Simulation summary

1. gaseous AlH(NMe2)2, name: bis(dimethylamido)hydridoaluminium: ωB97M-V//ωB97X-D3(BJ) (remark: not checked against measurements; the ion is at best metastable) electron affinity (adiabatic) -0.30 eV, anion vertical detachment energy 0.66 eV